Compound  Space group  Theory  Remark  Formation energy from the elements [eV/atom]  expt.
SnAu2S2Se  Cmc21  PBEsol  -  -0.14  -
Al4InN2Sb3  R3m  PBEsol  -  0.01  -
CuAg  Pmmn  r²SCAN+SOC  -  0.14  -
hafnium tin sulfide (HfSn2S6)  R-3  HSE06+D3(BJ)  -  -0.98  -
GaIn3NAs3  R3m  PBEsol  -  0.10  -
magnesium phosphide (MgP4)  P21/c  PET-MAD-S 1.6+D3(BJ) (machine-learned potential)  -  -0.39  -
Sr-Cd-In-Sn compound SrCdIn2Sn  I4mm  r²SCAN+rVV10  doubtful: it includes the strain energy of another functional's geometry  -0.38  -
Ni-Pd-Ga-Al compound NiPdGaAl  F-43m  optB88-vdW  -  -0.54  -
Al3InN3As  P3m1  BEEF-vdW  -  -0.49  -
KClF2  R-3m  r²SCAN+D4  -  -1.84  -
barium calcium tantalum oxide (Ba2CaTaO6)  C2/m  HSE06  -  -2.79  -
ZrNbSe2Te2  P2/m  vdW-DF3-opt2  -  -0.87  -
hafnium molybdenum carbide (HfMoC)  P31m  WC  -  -0.49  -
Mg2GaSn  I4/mmm  LDA  -  -0.15  -
Li2TlI3  P-4m2  r2SCAN  -  -1.28  -
molybdenum aluminum silicide (Mo3Al2Si4)  C2  PBEsol  -  -0.52  -
Al2GaInN3P  Pm  OFR2  -  -0.56  -
GaAl7Sb8  P3m1  PET-OMAD-S (machine-learned potential)  -  -0.11  -
InSn2  Fmmm  HSE06  -  0.11  -
antifluorite Rb2O  -  PBEsol  -  -0.99  formation enthalpy = -78.9 kcal/mol (marked doubtful in source)
silver magnesium tin chloride (Ag2MgSnCl6)  R3  r2SCAN  -  -1.21  -
MgBaNF  P4/nmm  rev-vdW-DF2  -  -1.86  -
sodium lutetium chloride (Na3LuCl6)  R3  PBEsol  -  -2.04  -
Ca2LaC2  R-3m  r²SCAN+D3(BJ)  -  0.28  -